hybrid DFT (HSE06) run on cubic magnesium zinc selenide (MgZn7Se8) [F-43m], As_Zn defect, ordered alloy, Wyckoff position 4b, coordinated by 4 Se at an average distance of 2.47 Å finished: d_min(As–Zn), q = -1 = 2.47 angstrom, off-center distance of the As dopant, charge state -1 = 0.82 angstrom